r2SCAN run on P42/nmc tetragonal ZrO2, Dy on 12.5% of cation sites, compensating O vacancies on 3.12% of O sites, relaxed lattice parameters and positions (zero stress), one Zr28Dy4O62 SQS, no configurational averaging (remark: the same calculation in r2SCAN+rVV10 missed its lab check) finished: mean strain-clamped static permittivity, electronic plus ionic = 35.7, smallest eigenvalue of the static εr tensor at zero strain change = 29.8, intermediate principal static dielectric constant (strain-clamped) = 35.5, largest principal low-frequency dielectric constant, clamped (fixed strain) = 41.9
B3LYP-D4/C-PCM run on first transition state in the aqueous cleavage of the Si-N bond of Si(NHSiH3)2(OH)-NHSiH3 (a cluster model of silicon nitride) by water (helped by NH4⁺), 3 further explicit waters, etchant at 1 mol/L, associative path; at this point: Si-O forms and H transfer finished: Si-N bond distance (bond to the leaving group) = 1.710 Å, imaginary frequency magnitude = 86 cm⁻¹, internuclear distance of the nascent Si–O bond = 2.357 Å, entering group–reaction centre–leaving group angle = 86 deg
r2SCAN+rVV10 run on clean (110) facet of W, full inhibitor layer of hexamethyldisilazane (bound by SiMe3(NHSiMe3) → Si2C6H18N* + ½ H2), 1.48 nm² periodic slab, molecular surface concentration 2.0 nm⁻² (remark: a molecule has in effect broken) finished: average carbon–tungsten distance for the bonds that attach the adsorbate to the surface = 2.29 Å, average silicon–tungsten distance for the bonds that attach the adsorbate to the surface = 2.89 Å, average nitrogen–tungsten distance for the bonds that attach the adsorbate to the surface = 2.43 Å, mean net Bader charge of the largest adsorbed fragment per molecule = -0.89 e, difference in cell dipole moment, inhibited minus uninhibited surface (positive if its positive end points outward) = 1.63 e Å
r2SCAN run on Al at the coincidence interface of Ir(111) with Ti-terminated TiN(111), one solute atom per 1.02 nm², matched at 16:13 surface cells, rotated by 13.9°, TiN strained by 0.8% and 0.8% (remark: not checked against measurements; an idealized interface, with no sites tried inside the TiN) finished: solute binding energy at the most stable site relative to a substitutional site in bulk Ir, negative if bound = -0.04 eV
rev-vdW-DF2//r2SCAN+rVV10 run on amorphous Ta2O5 with 4.7 OH/nm², reaction Ru(EtCp)2 → Ru(EtCp)* + EtCp* (Ru(EtCp)2 = bis(ethylcyclopentadienyl)ruthenium), A = 1.27 nm² per cell (remark: not checked against measurements; one patch of a glass that a learned potential made; the slab has a lower form) finished: reaction energy before product desorption, relative to the separated reactants = 1.36 eV
harmonic transition-state theory on rev-vdW-DF2 run on H-transfer step from adsorbed CH2C(C)O to the Mo(111) surface, CH2C(C)O* → CHC(C)O* + H* (remark: this method missed its lab check on barriers) finished: log10(k1/s⁻¹), forward step, T = 200 °C = 4.9, log10(k1/s⁻¹), forward step, T = 300 °C = 6.3, log10(k1/s⁻¹), forward step, T = 400 °C = 7.3, log10 of the reverse rate constant in s⁻¹ at 300 °C, per site at unit coverages = 4.0
r2SCAN+rVV10 run on HfO2 (Pca2₁) doped with Ti at 12.5% of the cation sublattice, (001) film, biaxial strain ε = -2%, one quasi-random cation arrangement in a Hf28Ti4O64 cell finished: effective coordination number around Ti = 6.4, mean bond length around Ti = 2.019 Å, effective coordination number around Hf = 6.8, mean bond length around Hf = 2.111 Å, effective coordination number around O = 3.4, mean bond length around O = 2.095 Å
HSE06 run on alpha-quartz SiO2 (P3221), C on O's site next to interstitial F, in its lowest form at each charge (remark: the supercell may bias an open shell's anisotropy; not checked against measurements) finished: dE_f/dε for biaxial strain in the (001) plane, tension positive, q = 0 = -75 meV/%, dE_f/dε for uniaxial stress ∥ [100] (ε > 0 in tension, q = 0, min. over orientations) = -59 meV/%, strain derivative of the defect formation energy for uniaxial stress along [100] (tensile strain positive), charge state 0, maximum over defect orientations = -16 meV/%
HSE06 + a hydrogenic model with r2SCAN's band mass run on rhombohedral MoS2, Al in an interstitial position (remark: a lower state may be missing; this method missed its lab check) finished: trap level Et − Ev (+1/0) = 1.26 eV, donor ionization energy (+1/0) = 0.08 eV
ωB97X-D3(BJ) run on gaseous ZnMe(OH)⁺, doublet, cation of: hydroxo(methyl)zinc finished: Hirshfeld charge of the zinc atom = 0.81 e, Hirshfeld (stockholder) charge of the coordinated methyl group = 0.35 e, Hirshfeld charge on the hydroxyl group = -0.16 e, Hirshfeld spin on Zn = 0.17, methyl Hirshfeld spin population = 0.70, Hirshfeld spin population on the hydroxo ligand = 0.13
harmonic transition-state theory on rev-vdW-DF2 run on the reaction Ti(CH3NCH2)(N(CH3)2)* → Ti(N(CH3)2)* + CH3NCH2* on Si-terminated C49-TiSi2(021) (axes a < c < b) (remark: this method missed its lab check on barriers) finished: log10(k1/s⁻¹), forward step, T = 200 °C = 4.0, log10(k1/s⁻¹), forward step, T = 300 °C = 5.7, log10(k1/s⁻¹), forward step, T = 400 °C = 6.9, log10 of the reverse rate constant in s⁻¹ at 300 °C, per site at unit coverages = 5.5
r2SCAN run on C at the interface of a Σ13 (320)[001] symmetric tilt bicrystal of fcc Cu, interstitial site, solute coverage 1.45 atoms/nm² finished: minimum C-Cu distance = 1.95 Å, net atomic charge of the C solute from Bader analysis = -0.98 e, grain boundary expansion relative to the clean boundary, measured along the boundary normal = 0.06 Å
HSE06 run on 4H-SiC (No. 186), C-on-Si antisite next to a Si monovacancy, 4H polytype, charge -3, spin 1/2, on the hexagonal site of Si and the quasi-cubic site of Si, about Cs symmetry, nucleus: C with 3 Si at 1.77 to 1.78 Å, 3.42 Å from the atom with the most spin, mean of 2 alike finished: principal ¹³C hyperfine coupling constant of smallest magnitude = 5.70 MHz, A(¹³C) principal value (second largest in magnitude) = 5.87 MHz, A(¹³C) principal value (largest in magnitude) = 14.6 MHz, core contribution to A_iso(¹³C) = -2.94 MHz
r2SCAN ΔSCF on HSE06 geometries run on SiO2 on 4H-SiC(0001) and (000-1) (model 3), C atom (bonded to 1 F at 1.43 Å and 3 Si at 1.89 to 1.91 Å; bonded to the added F; 0.7 Å into the 4H-SiC from the interface at the C face (000-1) of 4H-SiC) at a C dangling bond (backed by three Si) with added F (charge 0; at the interface at the C face (000-1) of 4H-SiC) in a stack (remark: atoms' shifts narrowly missed their lab check; one small model of the interface) finished: C 1s XPS chemical shift from the mean binding energy in the defect-free 4H-SiC interior = 2.16 eV
PBEsol run on tetragonal (P42/nmc) HfO2 with Dy on 18.8% of the cation sites and compensating vacancies on 4.69% of the O sites, stress-free, one quasi-random Hf26Dy6O61 cell (remark: not checked against measurements; the tetragonal cell is distorted, and is tetragonal only on average; nearer to cubic than to tetragonal) finished: mean high-frequency relative permittivity = 5.00
r2SCAN+rVV10 run on layered hexagonal (held flat) AlN with Mg on 33.3% of the cation sites and V on 16.7% of the cation sites, stress-free, one quasi-random Al24Mg16V8N48 cell finished: effective coordination number around Al = 4.6, mean bond length around Al = 1.956 Å, effective coordination number around V = 4.4, mean bond length around V = 1.895 Å, effective coordination number around Mg = 4.8, mean bond length around Mg = 2.072 Å